Computed values

* Tb16FeP15 (Im-3m, no. 229): PBEsol (remark: 4f moments left out; the magnetic order is undecided) magnetization M 0.0 μ_B/atom
* LiMgNbO4 (P4322, no. 95): r2SCAN modulus of rigidity 51 GPa, elastic modulus 134 GPa
* Mg2CrRh5B2 (P4/mbm, no. 127): r2SCAN incompressibility 185 GPa
* BaMg4Si2 (P42/mnm, no. 136): r2SCAN formation energy -0.2 eV/atom
* YCu11Al (C2/m, no. 12): r2SCAN formation energy -0.1 eV/atom
* NaCuTe (P63/mmc, no. 194): r2SCAN modulus of rigidity 20 GPa, elastic modulus 51 GPa
* Mn5Fe (Cmmm, no. 65): r2SCAN formation energy 0.0 eV/atom
* Ca3Pd6Bi5 (Immm, no. 71): r2SCAN incompressibility 76 GPa
* SrLaMgRuO6 (P21, no. 4): r2SCAN maximum local magnetic moment 1.52 μ_B, volume magnetization μ_0M 0.00 T, energy by which FM order is favored over the best competing order -31 meV per magnetic atom
* RaCaNi (P21/m, no. 11): r2SCAN+rVV10 (remark: the magnetic order is undecided) maximum local magnetic moment 0.11 μ_B, volume magnetization μ_0M 0.01 T, unsigned degree of spin polarisation at E_F 29 %, energy by which FM order is favored over the best competing order 1 meV per magnetic atom
* VIn17Al18P36 (Pm, no. 6): PBEsol theoretical density 3.68 g/cm^3, energy relative to competing phases 44 meV per atom
* Re2Al (I4/mmm, no. 139), face: (1 1 0): r2SCAN (remark: on (110)) U_PZC from r2SCAN 0.03 V, double-layer capacitance (r2SCAN) 15.9 μF/cm²
* LaMn2Si2 (I4/mmm, no. 139): r2SCAN theoretical density 5.47 g/cm^3, energy relative to competing phases -81 meV per atom, cohesive energy E_c 4.58 eV/atom, Fermi-level density of states 0.58 per eV per atom
* PbSi23Se48 (C2, no. 5), gap: HSE06, wavelength: 589, thickness: 500: r2SCAN with independent particles and HSE06's gap, at long wavelengths n(0) (IPA) 2.38, IPA birefringence Δn(0) in the static limit 0.293
* Nd5Ir2Pb (I4/mcm, no. 140): r2SCAN theoretical density 9.66 g/cm^3, energy relative to competing phases 16 meV per atom, Fermi-level density of states 0.88 per eV per atom
* BaY2S4 (Pnma, no. 62): DD-RSH-CAM with spin-orbit coupling calculated DD-RSH-CAM direct–fundamental gap difference E_g,dir − E_g 0.00 eV
* ordered Hg0.5Cd0.5Se (P-4m2, no. 115), gold in an interstitial position (Au_i): a hydrogen-like model (on r2SCAN+rVV10's band mass) (remark: a hydrogen-like estimate) defect donor level below the conduction band edge 0.00 eV, distance of the deepest charge transition level from the closer band edge 0.00 eV
* PrInS2 (R-3m): r2SCAN+rVV10 modulus of rigidity 24 GPa, elastic modulus 60 GPa
* CuMg2GaS4(101) surface (I-42m, no. 121): r2SCAN+rVV10 surface energy σ 0.8 J m-2
* SrPbO2 (P21/m, no. 11): r2SCAN+rVV10 theoretical density 7.05 g/cm^3, energy relative to competing phases 28 meV per atom, cohesive energy E_c 4.82 eV/atom
* LaPt3As (P4/nmm, no. 129): r2SCAN incompressibility 153 GPa
* PtSnSe (P213, no. 198), pair: Se Sn: a learned potential, in random cells that it relaxed and DFT didn't MLIP ordering energy (MLIP-relaxed cells, no DFT relaxation) 207 meV per atom
* Ca2GdO3 (Immm, no. 71): r2SCAN+rVV10 maximum local magnetic moment 6.96 μ_B, volume magnetization μ_0M 0.00 T, unsigned degree of spin polarisation at E_F 0.00 %, energy by which FM order is favored over the best competing order -15 meV per magnetic atom
* TiIrZn (P-3m1, no. 164): r2SCAN surface energy for the energetically favored orientation and termination 1.35 J m-2, Φ (lowest-energy face, lowest-energy termination) 4.60 eV